Computed values

## LiCuSc2Se4 in I-42m, +1.8% shear strain between [100] and [001]
vdW-DF2 results
energy relative to the unstrained cell: 0.410 meV/atom
shear stress: 0.268 GPa

## Mg2 Pb3 S3 Se2 in R-3m, no. 166, biaxially strained by -2% in the (10-10) plane
r²SCAN results
energy relative to the unstrained cell: 6.424 meV/atom
mean in-plane stress, positive in tension: -2.162 GPa